Relaxed structures from a DFT study of interstitial H near the interface of amorphous Al2O3 on bixbyite In2O3(001)

They can include metastable forms and reference structures, such as a clean host or a free molecule. Learned potentials proposed many of the starting structures, and made any amorphous part.

A periodic cell (Al44HIn48O138, net moment 1 μB), relaxed in r2SCAN:
231
Lattice="10.1571 0 0 0 10.1571 0 0 0 26.5713" pbc="T T T"
O 6.489 4.036 0.091
O 1.953 4.522 0.238
O 3.872 9.471 0.321
In 2.668 7.765 0.913
In 0.074 4.964 1.045
In 0.199 9.825 1.035
In 7.86 2.692 1.08
In 7.59 7.752 1.114
In 5.28 0.572 1.22
In 2.691 2.789 1.208
In 5.333 5.429 1.227
O 9.289 1.234 2.055
O 1.181 6.436 2.115
O 6.298 9.097 2.107
O 4.192 4.029 2.204
O 3.993 6.791 2.3
O 9.059 8.657 2.442
O 1.708 9.156 2.375
O 3.649 1.333 2.52
O 8.721 4.133 2.452
O 6.78 6.333 2.499
O 6.493 1.745 2.596
O 1.355 3.63 2.659
In 7.808 0.117 3.301
In 2.639 5.253 3.275
In 9.931 2.667 3.624
In 0.461 7.759 3.622
In 5.507 7.758 3.631
In 4.906 2.67 3.731
In 2.659 0.123 3.947
In 7.785 5.223 4.031
O 1.289 1.651 4.741
O 3.992 8.702 4.74
O 6.434 3.672 4.82
O 9.084 6.807 4.778
O 6.773 9.185 4.834
O 8.711 1.27 4.851
O 3.629 4.146 4.873
O 1.712 6.346 4.865
O 9.212 4.022 5.25
O 6.299 6.446 5.214
O 1.237 9.097 5.183
O 4.077 1.332 5.259
In 2.513 2.724 6.066
In 0.12 0.469 6.194
In 7.774 2.697 6.231
In 5.231 4.907 6.187
In 0.132 5.599 6.198
In 2.662 7.762 6.183
In 7.742 7.776 6.193
In 5.217 9.944 6.188
H 4.689 2.49 6.852
O 6.322 1.355 7.189
O 1.326 4.093 7.221
O 9.157 9.117 7.168
O 4.045 6.298 7.251
O 4.231 3.197 7.363
O 1.697 1.286 7.532
O 8.724 6.36 7.544
O 3.636 9.155 7.53
O 9.107 1.731 7.634
O 6.771 4.131 7.588
O 1.292 6.878 7.622
O 6.396 8.733 7.615
In 7.748 0.153 8.398
In 2.533 5.391 8.508
In 0.503 2.69 8.76
In 4.866 7.785 8.763
In 9.925 7.815 8.771
In 5.69 2.692 8.905
In 2.689 0.181 9.073
In 7.785 5.26 9.101
O 4.047 1.766 9.935
O 9.137 3.667 9.876
O 6.416 6.827 9.853
O 1.337 8.771 9.887
O 8.721 9.222 9.945
O 6.848 1.257 9.989
O 1.73 4.131 9.981
O 3.628 6.411 9.993
O 1.278 1.371 10.342
O 9.202 6.444 10.335
O 4.096 9.18 10.307
O 6.414 4.081 10.363
In 7.835 2.711 11.326
In 0.146 4.892 11.32
In 5.263 5.626 11.314
In 7.732 7.802 11.298
In 2.692 7.863 11.326
In 0.134 10.008 11.309
In 5.196 0.532 11.358
In 2.695 2.682 11.362
O 4.151 4.046 12.174
O 1.242 6.447 12.346
O 6.287 9.135 12.255
O 9.212 1.378 12.402
O 6.816 6.378 12.628
O 6.439 1.82 12.655
O 8.775 4.134 12.664
O 4.038 6.896 12.699
O 9.105 8.779 12.651
O 1.686 9.213 12.679
O 1.369 3.659 12.753
O 3.636 1.31 12.857
In 7.688 0.135 13.448
In 2.741 5.287 13.385
In 0.405 7.748 13.814
In 10.013 2.744 13.945
In 4.936 2.751 13.871
In 5.522 7.758 13.956
In 7.881 5.323 14.173
In 2.572 0.075 14.304
O 3.82 4.258 14.815
O 8.924 6.998 14.892
O 6.986 8.975 14.907
O 4.162 9.044 15.022
O 1.076 1.423 15.1
O 6.727 3.579 15.095
O 8.692 1.133 15.216
O 5.806 1.248 15.217
O 2.138 6.3 15.247
O 6.105 6.152 15.269
O 9.35 4.178 15.356
O 1.113 8.914 15.457
Al 7.26 2.006 15.795
Al 8.01 8.088 15.969
Al 4.786 0.142 16.104
Al 10.143 0.184 16.108
O 3.353 1.172 16.284
Al 6.038 4.745 16.269
Al 3.065 4.942 16.286
O 1.611 3.881 16.429
Al 1.924 2.099 16.741
Al 0.068 4.787 16.74
Al 1.69 7.325 16.668
O 9.146 9.072 16.943
O 4.638 4.094 17.121
O 0.133 6.519 17.214
O 7.476 4.878 17.398
O 7.071 7.606 17.368
O 0.634 1.089 17.543
O 7.314 2.063 17.56
O 2.877 6.141 17.635
O 5.588 9.896 17.592
O 1.476 8.52 18.028
O 9.775 3.944 18.331
Al 8.012 3.473 18.419
Al 7.594 6.32 18.409
Al 9.881 8.129 18.37
O 2.459 2.779 18.478
Al 4.179 3.201 18.559
Al 5.864 8.3 18.582
Al 6.527 0.813 18.718
O 4.153 8.011 18.992
Al 0.762 0.7 19.277
O 5.024 1.817 19.378
Al 1.103 3.582 19.368
Al 3.399 6.241 19.389
O 6.204 6.589 19.398
Al 2.604 8.72 19.362
O 8.905 6.948 19.453
O 6.828 9.405 19.606
O 9.753 9.526 19.621
O 6.934 3.908 19.718
O 4.291 4.571 19.651
O 2.465 0.274 19.766
O 7.73 1.446 20.036
O 0.306 2.185 20.173
O 1.891 4.852 20.291
O 2.109 7.31 20.285
Al 5.944 5.308 20.594
Al 8.244 9.828 20.662
Al 3.939 1.016 20.766
Al 6.49 2.563 20.908
O 4.295 6.268 21.21
Al 8.569 6.779 21.254
Al 3.681 4.246 21.414
O 3.104 2.477 21.507
Al 9.262 2.264 21.557
Al 1.661 6.163 21.633
O 5.542 1.217 21.724
O 7.309 5.673 21.731
O 5.445 3.941 21.779
O 7.902 8.365 21.794
O 3.741 9.493 21.761
O 9.168 0.535 22.016
O 10.053 6.111 21.994
O 7.759 2.946 22.098
Al 3.992 7.722 22.189
O 0.152 3.387 22.498
O 2.513 4.676 22.721
Al 1.832 2.854 22.81
O 2.396 7.356 22.846
O 1.491 0.971 22.926
Al 6.932 4.231 23.074
Al 2.933 10.152 23.186
Al 6.945 8.286 23.332
Al 0.008 0.073 23.39
Al 9.947 4.949 23.393
Al 5.734 1.181 23.468
O 5.219 7.74 23.482
O 0.104 8.566 23.932
O 6.903 10.015 23.964
O 4.11 0.916 24.108
O 6.162 2.727 24.149
O 8.425 4.659 24.161
O 6.115 5.388 24.151
O 7.947 7.359 24.42
O 0.844 5.873 24.548
Al 1.749 7.706 24.521
O 1.666 3.138 24.591
O 2.485 9.355 24.641
O 9.495 1.051 24.77
Al 4.829 6.363 24.872
Al 2.33 4.867 25.116
O 4.112 4.591 25.308
Al 7.48 5.78 25.253
Al 7.927 0.347 25.356
O 3.132 6.814 25.419
Al 9.445 7.758 25.371
Al 0.47 2.248 25.558
Al 5.268 3.272 25.557
Al 3.227 0.475 25.731
O 6.018 6.738 26.27
O 0.872 8.065 26.3
O 8.607 9.139 26.282
O 4.22 2.011 26.413
O 1.593 1.168 26.512
O 6.937 1.17 26.49
O 9.589 3.223 26.538
O 8.786 6.332 26.526

A periodic cell (Al44HIn48O138, net moment 1 μB), relaxed in r2SCAN:
231
Lattice="10.1571 0 0 0 10.1571 0 0 0 26.5713" pbc="T T T"
O 6.569 4.013 0.106
O 1.958 4.527 0.186
O 3.871 9.411 0.324
In 2.644 7.714 0.908
In 0.092 4.937 1.014
In 7.881 2.665 1.129
In 7.589 7.711 1.123
In 0.199 9.789 1.057
In 5.267 0.528 1.247
In 2.71 2.795 1.169
In 5.292 5.384 1.155
O 9.306 1.205 2.095
O 1.179 6.404 2.118
O 6.303 9.065 2.122
O 4.199 3.999 2.209
O 3.983 6.75 2.275
O 1.707 9.122 2.39
O 3.65 1.317 2.537
O 8.757 4.12 2.466
O 6.753 6.283 2.477
O 9.055 8.624 2.452
O 6.495 1.711 2.618
O 1.38 3.602 2.631
In 7.818 0.097 3.32
In 2.645 5.217 3.286
In 9.985 2.656 3.645
In 0.469 7.728 3.628
In 5.495 7.701 3.61
In 4.911 2.667 3.732
In 2.635 0.13 3.95
In 7.784 5.216 4.018
O 3.967 8.675 4.702
O 1.348 1.68 4.812
O 6.44 3.663 4.836
O 9.093 6.796 4.791
O 6.776 9.156 4.841
O 8.729 1.266 4.874
O 3.65 4.118 4.893
O 1.72 6.325 4.865
O 9.232 4.033 5.224
O 6.312 6.434 5.218
O 1.233 9.089 5.191
O 4.132 1.328 5.306
In 5.17 9.804 6.142
In 0.137 0.471 6.205
In 2.645 2.706 6.208
In 7.838 2.759 6.223
In 5.211 4.908 6.227
In 0.152 5.58 6.216
In 2.641 7.745 6.203
In 7.761 7.767 6.2
H 5.412 1.897 6.441
O 6.102 1.513 7.029
O 1.242 4.032 7.215
O 4.105 6.444 7.2
O 9.19 9.099 7.197
O 3.617 9.179 7.529
O 1.675 1.271 7.574
O 6.792 4.121 7.578
O 8.726 6.359 7.552
O 6.416 8.829 7.631
O 9.035 1.7 7.651
O 4.012 3.658 7.66
O 1.336 6.794 7.652
In 2.677 5.237 8.446
In 7.805 0.112 8.463
In 0.48 2.692 8.771
In 4.862 7.796 8.763
In 9.968 7.762 8.781
In 5.532 2.797 8.866
In 2.667 0.168 9.096
In 7.773 5.262 9.102
O 6.426 6.85 9.843
O 6.775 1.304 9.857
O 4.002 1.747 9.946
O 9.115 3.667 9.872
O 1.336 8.757 9.896
O 1.709 4.124 9.996
O 3.64 6.381 9.976
O 8.747 9.197 9.984
O 9.197 6.432 10.347
O 4.085 9.162 10.307
O 1.245 1.364 10.359
O 6.385 4.096 10.352
In 5.186 0.532 11.322
In 7.809 2.716 11.282
In 0.149 4.885 11.319
In 5.252 5.64 11.308
In 2.683 7.826 11.307
In 7.74 7.788 11.315
In 0.138 9.996 11.335
In 2.665 2.686 11.365
O 4.136 4.052 12.178
O 6.287 9.146 12.232
O 9.187 1.382 12.386
O 1.24 6.439 12.353
O 6.422 1.821 12.595
O 6.808 6.379 12.636
O 8.765 4.128 12.665
O 4.031 6.899 12.703
O 9.106 8.773 12.68
O 1.695 9.199 12.676
O 1.369 3.662 12.786
O 3.624 1.325 12.86
In 7.677 0.148 13.43
In 2.739 5.287 13.402
In 4.939 2.777 13.832
In 0.419 7.742 13.828
In 9.993 2.749 13.947
In 5.509 7.77 13.953
In 7.892 5.33 14.18
In 2.554 0.097 14.291
O 3.895 4.328 14.837
O 8.938 6.993 14.917
O 6.979 8.984 14.883
O 4.154 9.086 15.024
O 1.075 1.45 15.117
O 6.733 3.597 15.07
O 8.689 1.145 15.204
O 5.811 1.285 15.169
O 2.121 6.319 15.249
O 6.121 6.181 15.281
O 9.368 4.183 15.388
O 1.116 8.941 15.453
Al 7.265 2.03 15.783
Al 7.999 8.1 15.944
Al 4.775 0.212 16.071
Al 10.143 0.203 16.112
Al 6.006 4.742 16.241
O 3.353 1.227 16.319
Al 3.101 4.986 16.302
O 1.649 3.927 16.459
Al 1.727 7.365 16.671
Al 1.912 2.136 16.774
Al 0.091 4.807 16.769
O 9.13 9.082 16.925
O 4.641 4.099 17.163
O 0.192 6.535 17.258
O 7.046 7.644 17.349
O 7.466 4.889 17.372
O 7.332 2.104 17.547
O 5.649 9.991 17.52
O 0.609 1.118 17.557
O 3.045 6.259 17.595
O 1.445 8.581 17.999
Al 9.848 8.128 18.34
Al 8.02 3.511 18.418
O 9.792 3.985 18.383
Al 7.462 6.32 18.383
O 2.418 2.817 18.535
Al 5.87 8.436 18.473
Al 4.144 3.225 18.602
Al 6.534 0.873 18.705
O 4.188 8.227 18.948
O 5.944 6.502 19.228
Al 0.727 0.712 19.291
Al 3.799 6.419 19.301
Al 2.581 8.762 19.31
O 5.003 1.825 19.381
O 8.773 6.966 19.421
Al 1.09 3.59 19.483
O 6.827 9.428 19.568
O 9.732 9.514 19.628
O 6.903 3.926 19.699
O 4.201 4.584 19.712
O 2.424 0.286 19.785
O 7.703 1.459 20.023
O 2.192 7.251 20.113
O 0.268 2.178 20.212
O 1.816 4.72 20.633
Al 5.899 5.285 20.6
Al 8.216 9.865 20.659
Al 3.937 1.008 20.774
Al 6.497 2.569 20.91
O 4.382 6.353 21.194
Al 8.502 6.825 21.231
O 3.095 2.428 21.53
Al 3.624 4.218 21.495
Al 1.556 6.31 21.451
Al 9.315 2.286 21.647
O 5.556 1.209 21.728
O 7.257 5.718 21.68
O 5.441 3.927 21.777
O 7.852 8.403 21.789
O 3.734 9.483 21.764
O 9.998 6.167 21.942
O 9.144 0.547 22.035
O 7.786 2.988 22.078
Al 4.001 7.725 22.216
O 0.22 3.394 22.582
O 2.356 7.306 22.743
O 1.47 0.933 22.939
Al 1.903 2.803 22.924
Al 6.906 4.223 23.075
O 2.808 4.469 23.072
Al 2.921 10.139 23.183
Al 6.926 8.3 23.348
Al 10.145 0.045 23.399
Al 9.94 4.979 23.363
Al 5.714 1.172 23.476
O 5.208 7.757 23.519
O 0.102 8.533 23.918
O 6.886 10.017 23.987
O 4.089 0.903 24.112
O 8.412 4.681 24.119
O 6.098 5.386 24.138
O 6.159 2.719 24.151
O 7.944 7.36 24.408
O 0.873 5.837 24.486
Al 1.74 7.632 24.475
O 2.506 9.282 24.61
O 1.707 2.999 24.694
O 9.48 1.012 24.784
Al 4.85 6.367 24.893
Al 2.423 4.785 25.025
Al 7.48 5.775 25.244
O 3.139 6.758 25.327
Al 7.911 0.331 25.383
Al 9.441 7.75 25.374
Al 0.463 2.174 25.603
Al 5.333 3.214 25.623
O 4.217 4.591 25.559
Al 3.216 0.412 25.737
O 6.05 6.743 26.265
O 0.878 8.023 26.282
O 8.604 9.12 26.298
O 4.235 1.951 26.428
O 1.584 1.079 26.547
O 6.923 1.166 26.51
O 8.797 6.314 26.506
O 9.589 3.174 26.555

A periodic cell (Al44HIn48O138, net moment 1 μB), relaxed in r2SCAN:
231
Lattice="10.1571 0 0 0 10.1571 0 0 0 26.5713" pbc="T T T"
O 6.498 4.039 0.099
O 1.956 4.527 0.241
O 3.876 9.477 0.335
In 2.669 7.769 0.925
In 0.203 9.833 1.043
In 7.874 2.701 1.099
In 0.081 4.97 1.053
In 7.595 7.761 1.119
In 5.287 0.578 1.237
In 2.701 2.796 1.211
In 5.333 5.435 1.221
O 9.308 1.244 2.081
O 1.191 6.44 2.123
O 6.305 9.103 2.122
O 4.197 4.038 2.209
O 3.998 6.792 2.303
O 1.709 9.17 2.387
O 3.66 1.346 2.547
O 8.737 4.141 2.462
O 6.783 6.336 2.496
O 9.062 8.665 2.451
O 6.501 1.753 2.611
O 1.372 3.636 2.659
In 7.82 0.131 3.315
In 2.648 5.251 3.297
In 9.976 2.675 3.65
In 5.508 7.747 3.628
In 0.468 7.763 3.628
In 4.917 2.697 3.737
In 2.639 0.156 3.961
In 7.789 5.242 4.033
O 3.967 8.705 4.713
O 1.345 1.699 4.815
O 6.443 3.688 4.84
O 9.097 6.823 4.793
O 6.779 9.187 4.845
O 8.728 1.289 4.873
O 3.652 4.14 4.897
O 1.718 6.353 4.869
O 9.23 4.055 5.225
O 6.313 6.458 5.227
O 1.234 9.11 5.193
O 4.134 1.353 5.309
In 0.136 0.488 6.208
In 2.643 2.725 6.21
In 7.838 2.779 6.229
In 5.211 4.929 6.234
In 0.153 5.601 6.218
In 2.639 7.765 6.21
In 7.762 7.789 6.206
In 5.169 9.828 6.154
H 5.412 1.92 6.445
O 6.102 1.532 7.031
O 1.237 4.047 7.213
O 4.1 6.461 7.202
O 9.191 9.115 7.201
O 3.616 9.195 7.536
O 1.675 1.285 7.576
O 6.787 4.134 7.58
O 8.723 6.371 7.553
O 6.413 8.845 7.636
O 9.032 1.712 7.651
O 4.009 3.672 7.663
O 1.334 6.81 7.655
In 2.671 5.247 8.448
In 7.806 0.124 8.47
In 0.479 2.7 8.773
In 4.858 7.806 8.768
In 9.963 7.77 8.787
In 5.524 2.803 8.87
In 2.659 0.173 9.102
In 7.771 5.268 9.104
O 6.419 6.852 9.841
O 6.766 1.307 9.861
O 3.997 1.746 9.945
O 9.105 3.665 9.869
O 1.331 8.76 9.901
O 1.705 4.126 9.993
O 3.634 6.386 9.974
O 8.741 9.2 9.986
O 9.191 6.434 10.347
O 4.078 9.163 10.313
O 1.237 1.364 10.361
O 6.381 4.098 10.351
In 5.176 0.53 11.332
In 7.795 2.711 11.286
In 0.138 4.879 11.317
In 5.241 5.633 11.305
In 2.677 7.824 11.312
In 7.731 7.789 11.315
In 0.132 9.996 11.342
In 2.661 2.682 11.367
O 4.133 4.04 12.171
O 6.278 9.141 12.238
O 1.23 6.433 12.349
O 9.17 1.374 12.386
O 6.412 1.814 12.609
O 6.796 6.375 12.627
O 8.748 4.121 12.651
O 4.023 6.887 12.7
O 9.097 8.771 12.678
O 1.685 9.19 12.682
O 1.349 3.651 12.77
O 3.619 1.305 12.854
In 7.664 0.135 13.445
In 2.728 5.275 13.387
In 0.404 7.732 13.825
In 4.922 2.746 13.855
In 9.984 2.732 13.937
In 5.507 7.752 13.954
In 7.869 5.314 14.165
In 2.564 0.068 14.299
O 3.817 4.256 14.816
O 8.915 6.983 14.895
O 6.974 8.965 14.899
O 4.153 9.041 15.022
O 1.064 1.416 15.094
O 6.712 3.573 15.086
O 8.68 1.13 15.21
O 5.806 1.238 15.192
O 2.127 6.298 15.247
O 6.096 6.149 15.267
O 9.336 4.168 15.353
O 1.109 8.908 15.462
Al 7.25 2.004 15.79
Al 8.001 8.082 15.962
Al 4.782 0.143 16.095
Al 10.138 0.179 16.105
O 3.351 1.176 16.276
Al 6.027 4.74 16.264
Al 3.058 4.938 16.287
O 1.603 3.879 16.426
Al 1.917 2.097 16.735
Al 0.058 4.784 16.733
Al 1.684 7.323 16.67
O 9.137 9.069 16.936
O 4.63 4.09 17.122
O 0.128 6.515 17.213
O 7.466 4.875 17.393
O 7.064 7.605 17.366
O 0.629 1.086 17.54
O 7.301 2.063 17.555
O 2.876 6.141 17.634
O 5.585 9.899 17.584
O 1.468 8.518 18.03
O 9.767 3.943 18.328
Al 8.004 3.471 18.416
Al 7.586 6.317 18.405
Al 9.871 8.129 18.367
O 2.45 2.779 18.476
Al 4.17 3.2 18.561
Al 5.859 8.302 18.577
Al 6.518 0.814 18.717
O 4.148 8.017 18.988
Al 0.756 0.703 19.276
O 5.015 1.815 19.378
Al 1.095 3.585 19.367
Al 3.405 6.247 19.387
O 6.194 6.588 19.392
Al 2.597 8.721 19.362
O 8.897 6.949 19.451
O 6.82 9.406 19.604
O 9.745 9.529 19.618
O 6.93 3.909 19.718
O 4.284 4.57 19.653
O 2.458 0.274 19.769
O 7.722 1.447 20.032
O 0.301 2.187 20.173
O 1.883 4.848 20.299
O 2.111 7.308 20.284
Al 5.942 5.31 20.595
Al 8.238 9.832 20.661
Al 3.936 1.017 20.77
Al 6.49 2.565 20.909
O 4.297 6.272 21.209
Al 8.567 6.782 21.254
Al 3.679 4.247 21.415
O 3.104 2.478 21.511
Al 9.267 2.269 21.564
Al 1.661 6.165 21.633
O 5.542 1.22 21.727
O 7.308 5.677 21.73
O 5.444 3.943 21.781
O 7.9 8.37 21.796
O 3.741 9.498 21.766
O 9.167 0.539 22.017
O 10.052 6.116 21.997
O 7.761 2.951 22.097
Al 3.993 7.725 22.19
O 0.155 3.391 22.505
O 2.518 4.679 22.727
Al 1.836 2.857 22.816
O 2.397 7.359 22.847
O 1.493 0.973 22.933
Al 6.935 4.236 23.075
Al 2.935 -0.001 23.193
Al 6.947 8.293 23.337
Al 0.008 0.078 23.393
Al 9.95 4.955 23.397
Al 5.735 1.186 23.471
O 5.222 7.746 23.484
O 0.109 8.572 23.938
O 6.905 10.022 23.972
O 4.112 0.922 24.114
O 6.167 2.731 24.154
O 8.427 4.665 24.162
O 6.119 5.393 24.154
O 7.951 7.367 24.423
Al 1.753 7.709 24.525
O 1.673 3.141 24.596
O 0.849 5.877 24.55
O 2.494 9.356 24.648
O 9.498 1.057 24.774
Al 4.834 6.369 24.875
Al 2.337 4.872 25.12
O 4.121 4.594 25.321
Al 7.484 5.787 25.256
Al 7.93 0.357 25.364
O 3.136 6.815 25.421
Al 9.45 7.765 25.377
Al 0.476 2.252 25.564
Al 5.279 3.274 25.566
Al 3.233 0.476 25.739
O 6.023 6.747 26.27
O 0.877 8.071 26.306
O 8.612 9.147 26.288
O 4.23 2.013 26.425
O 1.6 1.173 26.517
O 6.947 1.177 26.507
O 9.595 3.226 26.544
O 8.79 6.339 26.53

A periodic cell (Al44HIn48O138, charge -1), relaxed in r2SCAN:
231
Lattice="10.1571 0 0 0 10.1571 0 0 0 26.5713" pbc="T T T"
O 6.503 4.045 0.097
O 1.97 4.513 0.239
O 3.882 9.475 0.328
In 2.678 7.773 0.943
In 7.877 2.7 1.122
In 0.097 4.955 1.06
In 7.601 7.773 1.126
In 0.212 9.845 1.059
In 2.722 2.795 1.235
In 5.282 0.579 1.253
In 5.364 5.431 1.265
O 9.317 1.252 2.079
O 1.197 6.452 2.116
O 6.303 9.097 2.122
O 4.217 4.028 2.218
O 4.008 6.791 2.308
O 8.771 4.157 2.436
O 9.077 8.67 2.448
O 1.721 9.177 2.392
O 3.66 1.35 2.535
O 6.806 6.365 2.501
O 6.496 1.728 2.605
O 1.359 3.64 2.638
In 7.82 0.129 3.318
In 2.638 5.255 3.295
In 0.481 7.778 3.646
In 9.987 2.691 3.689
In 5.522 7.747 3.673
In 4.923 2.69 3.809
In 2.648 0.16 3.985
In 7.84 5.265 4.019
O 6.574 3.716 4.618
O 3.996 8.691 4.743
O 1.353 1.734 4.845
O 9.105 6.839 4.796
O 6.79 9.186 4.844
O 8.738 1.277 4.852
O 3.582 4.164 4.863
O 1.707 6.376 4.865
O 4.048 1.254 5.237
O 9.233 4.044 5.245
O 6.311 6.425 5.24
O 1.242 9.123 5.2
In 0.156 0.522 6.219
In 7.732 2.713 6.181
H 5.153 2.954 6.198
In 5.215 4.843 6.227
In 0.16 5.587 6.22
In 2.679 7.767 6.202
In 7.743 7.771 6.214
In 5.225 9.947 6.202
In 2.746 2.72 6.27
O 6.368 1.31 7.194
O 1.25 4.06 7.213
O 4.101 6.419 7.186
O 9.186 9.13 7.172
O 3.637 9.198 7.543
O 1.725 1.287 7.588
O 9.111 1.752 7.618
O 6.842 4.126 7.574
O 8.742 6.372 7.556
O 1.337 6.841 7.648
O 6.408 8.729 7.624
O 3.89 3.691 7.903
In 7.763 0.174 8.395
In 2.638 5.278 8.473
In 0.49 2.719 8.749
In 5.555 2.713 8.745
In 4.857 7.777 8.736
In 9.944 7.799 8.754
In 2.68 0.168 9.104
In 7.777 5.248 9.095
O 6.411 6.826 9.842
O 6.786 1.288 9.944
O 9.107 3.662 9.882
O 1.32 8.766 9.898
O 8.715 9.223 9.941
O 4.016 1.714 9.953
O 1.673 4.149 10.024
O 3.623 6.405 9.985
O 6.359 4.066 10.311
O 9.188 6.447 10.339
O 4.089 9.146 10.317
O 1.24 1.373 10.355
In 5.195 0.532 11.316
In 2.671 2.691 11.331
In 7.768 2.713 11.271
In 0.12 4.883 11.315
In 5.241 5.607 11.271
In 2.679 7.834 11.306
In 7.717 7.798 11.272
In 0.112 10.007 11.3
O 4.13 4.038 12.174
O 6.275 9.135 12.241
O 9.171 1.373 12.386
O 1.223 6.435 12.351
O 6.418 1.814 12.648
O 6.793 6.373 12.613
O 9.084 8.773 12.646
O 8.739 4.118 12.651
O 4.019 6.879 12.697
O 1.67 9.196 12.671
O 1.356 3.647 12.776
O 3.611 1.31 12.857
In 7.667 0.134 13.429
In 2.725 5.272 13.377
In 4.912 2.742 13.85
In 0.388 7.747 13.796
In 9.982 2.731 13.919
In 5.509 7.753 13.927
In 7.862 5.318 14.15
In 2.56 0.07 14.281
O 3.826 4.265 14.818
O 8.911 6.99 14.882
O 6.969 8.972 14.894
O 4.147 9.038 15.012
O 1.057 1.413 15.091
O 6.711 3.576 15.087
O 8.674 1.127 15.21
O 5.786 1.248 15.215
O 2.123 6.288 15.247
O 9.333 4.169 15.344
O 6.101 6.159 15.264
O 1.1 8.902 15.453
Al 7.242 2.003 15.783
Al 7.991 8.081 15.953
Al 4.77 0.135 16.095
Al 10.129 0.179 16.096
O 3.337 1.162 16.285
Al 6.017 4.743 16.252
Al 3.051 4.939 16.28
O 1.599 3.874 16.422
Al 1.908 2.091 16.726
Al 0.055 4.784 16.719
Al 1.672 7.324 16.654
O 9.131 9.066 16.931
O 4.627 4.093 17.124
O 0.117 6.514 17.206
O 7.457 4.877 17.389
O 7.062 7.607 17.364
O 0.62 1.083 17.536
O 7.3 2.058 17.553
O 2.858 6.134 17.632
O 5.574 9.89 17.587
O 1.465 8.513 18.024
O 9.759 3.942 18.315
Al 7.996 3.473 18.403
Al 7.588 6.319 18.399
Al 9.867 8.13 18.36
O 2.445 2.774 18.471
Al 4.165 3.195 18.555
Al 5.851 8.294 18.577
Al 6.514 0.808 18.712
O 4.141 8.001 18.985
Al 0.755 0.702 19.27
O 5.011 1.809 19.373
Al 1.089 3.588 19.35
Al 3.361 6.222 19.39
O 6.201 6.587 19.393
O 8.898 6.949 19.449
Al 2.597 8.717 19.355
O 6.817 9.401 19.601
O 9.742 9.53 19.612
O 6.928 3.903 19.713
O 4.282 4.561 19.653
O 2.456 0.271 19.762
O 7.718 1.439 20.032
O 0.3 2.19 20.164
O 1.873 4.877 20.251
O 2.101 7.321 20.293
Al 5.943 5.309 20.589
Al 8.236 9.829 20.658
Al 3.938 1.012 20.767
Al 6.493 2.562 20.909
O 4.291 6.264 21.208
Al 8.569 6.781 21.253
Al 3.694 4.242 21.416
O 3.107 2.478 21.502
Al 9.268 2.265 21.559
Al 1.661 6.165 21.636
O 5.543 1.221 21.726
O 7.311 5.671 21.722
O 5.451 3.941 21.78
O 7.9 8.368 21.794
O 3.742 9.495 21.76
O 9.173 0.535 22.01
O 10.052 6.113 21.996
O 7.763 2.948 22.095
Al 3.994 7.72 22.191
O 0.154 3.389 22.494
O 2.502 4.677 22.686
Al 1.834 2.855 22.806
O 1.497 0.97 22.921
O 2.401 7.356 22.852
Al 6.941 4.236 23.08
Al 2.939 10.153 23.191
Al 6.948 8.296 23.342
Al 0.011 0.076 23.392
Al 9.957 4.951 23.4
Al 5.739 1.189 23.473
O 5.225 7.749 23.479
O 0.113 8.57 23.936
O 6.912 10.027 23.97
O 4.115 0.922 24.105
O 6.17 2.736 24.15
O 6.129 5.403 24.147
O 8.432 4.67 24.159
O 7.953 7.373 24.426
O 0.863 5.868 24.545
Al 1.76 7.707 24.537
O 1.671 3.143 24.582
O 2.5 9.356 24.644
O 9.503 1.061 24.763
Al 4.837 6.355 24.886
Al 2.341 4.869 25.13
O 4.121 4.582 25.277
Al 7.487 5.79 25.265
Al 7.934 0.369 25.368
O 3.141 6.809 25.427
Al 9.451 7.775 25.386
Al 0.482 2.254 25.565
Al 5.283 3.272 25.571
Al 3.237 0.48 25.741
O 6.023 6.733 26.276
O 0.886 8.074 26.302
O 8.618 9.159 26.289
O 4.229 2.012 26.413
O 1.602 1.17 26.509
O 6.945 1.192 26.499
O 9.588 3.228 26.525
O 8.797 6.35 26.528
